At the DFT (PBEsol) level, SnPbTi2O6 [I4mm, no. 107] (remark: doubtful: two programs disagree under PBEsol) shows a ν (Hill average) of 0.267, a longitudinal acoustic velocity (polycrystalline average) of 4.363 km/s, a speed of sound (shear waves, polycrystal) of 2.459 km/s and a Debye temperature ΘD from the average sound velocity of 346.9 K.
According to DFT (PBEsol), Mg6ZrSn [Amm2, no. 38] has a cell volume per atom of 21.9 Å³ per atom.
At the HISS level, Mg4NiRh [Cmmm, no. 65] (biaxially strained by -3% in the (010) plane) shows a density of states within about 0.2 eV of the Fermi energy of 0.221 states/eV per atom, an energy relative to the unstrained structure of 13.30 meV atom⁻¹ and an average in-plane stress (tensile positive) of -4.574 GPa.
At the DFT (PBEsol) level, Li2TiTeO6 [Fm-3m, no. 225] shows an average electron effective mass of 0.44 m₀.